DFT results

With MACE-MPA-0+D3(BJ) (machine-learned potential), we obtain for tetragonal Ba₂ZrTiO₆ (space group P4mm) a ΔHf of -3.4 eV atom⁻¹.